Formula, Space group, Case, Functional, Ground-state Bader charge of Pb [e]
zinc-blende ZnS, F-43m, "Pb on Zn's site, charge +2, atom: Pb with 4 S at 2.52 Å, part of the defect", DFT-r2SCAN, 1.21